Calculations on tetragonal HfTaNbN<sub>3</sub> (space group I4mm) with SevenNet-l3i5 (machine-learned potential) (remark: doubtful: it relaxed to a cell whose proportions differ from the given one's by over 8%) yield a lowest optical phonon at the zone centre (negative if imaginary) of 90.70 cm⁻¹.
Calculations on tetragonal BaCa<sub>4</sub>Si<sub>3</sub> (space group P4/mmm) with GGA-PBE yield a lowest optical phonon at the zone centre (negative if imaginary) of 63.93 cm⁻¹.
Calculations on InGaSe2 (space group P63mc) (-1.5% biaxial strain in the (0001) plane) with PBE+D3(BJ) yield a lowest optical phonon at the zone centre (negative if imaginary) of 18.07 cm⁻¹.
Calculations on cubic CsRbMnH<sub>6</sub> (space group F-43m) (in the CsKMnH<sub>6</sub> lattice) with PET-OMat-S+D3(BJ) (machine-learned potential) yield a lowest optical phonon at the zone centre (negative if imaginary) of 68.79 cm⁻¹.
Calculations on SnSO4 (space group Pnma) with rVV10 yield a lowest optical phonon at the zone centre (negative if imaginary) of 21.28 cm⁻¹.
With GGA-PBE, we obtain for orthorhombic InAlNSb (space group Pmm2) a lowest optical phonon at the zone centre (negative if imaginary) of 77.73 cm⁻¹.
With GFN1-xTB (tight binding), we obtain for rhombohedral boron nitride a lowest optical phonon at the zone centre (negative if imaginary) of 635.3 cm⁻¹.
With MACE-MPA-0 (machine-learned potential), we obtain for tetragonal barium indium tantalate (space group P4/mmm) a lowest optical phonon at the zone centre (negative if imaginary) of -130.9 cm⁻¹.
Calculations on ScGaAl2O6 (space group R3) (+4.5% biaxial strain in the (0001) plane, other dimensions held) with CHGNet 0.3.0 (machine-learned potential) yield a lowest optical phonon at the zone centre (negative if imaginary) of 104.0 cm⁻¹.
With SevenNet-0 (machine-learned potential), we obtain for orthorhombic BaSnTi<sub>2</sub>O<sub>6</sub> (space group Pmm2) a lowest optical phonon at the zone centre (negative if imaginary) of -91.15 cm⁻¹.
With PET-OMAD-S (machine-learned potential), we obtain for monoclinic In<sub>3</sub>GaSbAs<sub>3</sub> (space group Pm) a lowest optical phonon at the zone centre (negative if imaginary) of 28.43 cm⁻¹.
Calculations on Sb2SSeTe (space group R3m) (+1.5% biaxial strain in the (0001) plane) with PBE+D3(BJ) yield a lowest optical phonon at the zone centre (negative if imaginary) of 47.49 cm⁻¹.
With GGA-PBE, we obtain for cubic Ti<sub>3</sub>Sn (space group Pm-3m) a lowest optical phonon at the zone centre (negative if imaginary) of 155.5 cm⁻¹.
With GGA-PBEsol, we obtain for hexagonal ferrous telluride a lowest optical phonon at the zone centre (negative if imaginary) of 120.6 cm⁻¹.
With PET-OMAD-S (machine-learned potential), we obtain for CaF2-type nickel disilicide (-4.5% strain along [001], no Poisson relaxation) a lowest optical phonon at the zone centre (negative if imaginary) of 329.4 cm⁻¹.
With GGA-PBEsol, we obtain for trigonal Zn<sub>3</sub>SSe<sub>2</sub> (space group P3m1) (+1% strain along [1-100], no Poisson relaxation) a lowest optical phonon at the zone centre (negative if imaginary) of 48.35 cm⁻¹.